Computed values

Calculations on a Zn atom (bonded to 4 O at 1.92 to 2.04 Å) in low-density amorphous structure of InGaZnO4 at 4.75 grams per cubic centimetre (defect-free, quenched sample 7) with r²SCAN with semicore states (remark: such values missed their lab check; a learned potential made the glass) yield a ⁶⁷Zn quadrupolar coupling constant C_Q of -16.6 MHz.